DFT results

1. gas-phase reaction Si(CH3)3(N(C(CH3)(NCH(CH3)2))(CH(CH3)2)) → Si(CH3)3(N(C(CH3)(NH))(CH(CH3)2)) + CH3CHCH2: ωB97M(2)//PBE0-D3(BJ) (remark: not checked against measurements; a species has a lower, rearranged form) molar reaction enthalpy at 298 K 77.4 kJ/mol